Calculated properties

r2SCAN meta-GGA predicts that CaNi2Zn10 (Fmmm) has a n(Ni 3d) per atom summed over filled states of 9.1, a nickel 3d band centre (filled states only, Fermi level at zero) of -1.82 eV, a n(Zn 3d) per atom summed over filled states of 10 and a zinc 3d band centre (filled states only, Fermi level at zero) of -7.66 eV.

r2SCAN meta-GGA gives Ca8Pt2Au3 (Cmmm) a mean Bader effective charge QB of Ca of 1.31 e, a mean Bader effective charge QB of Pt of -2.49 e and a mean Bader effective charge QB of Au of -1.83 e.

r²SCAN+rVV10 gives PbReO4Cl (C2/m) an electron effective mass for density of states calculations of 4.4 m_e, an electron effective density of states (Nc) at 300 K of 2.3e+20 cm⁻³, an energy offset of the second conduction band from the first of 0.09 eV, an effective hole mass of 6.6 m_e, a hole DOS effective mass of 8.5 m_e and an effective density of states in the valence band at 300 K of 6.3e+20 cm⁻³.

r2SCAN meta-GGA predicts that rhombohedral perovskite HgTiO3 (R-3c) has an E_above_hull of 73 meV per atom, an E_coh of 4.82 eV atom⁻¹, a density ρ of 8.62 g/cm3 and a spin-orbit-corrected formation energy per atom of -2.078 eV atom⁻¹.